| Crystal | Space group | Method | Computed least direct gap [eV] |
|---|---|---|---|
| triclinic Ge1 La3 Ni1 S7 | No. 1 | HSE06 | 2.27 |